Calculated properties

Formula, Symmetry, Theory, Remark, "E_mix (ref. TiSiO4 and ZrSiO4, both C2) [meV atom⁻¹]"
triclinic ordered Zr0.5Ti0.5SiO4, P1, r²SCAN, doubtful: it includes the strain energy of another functional's geometry, 3.687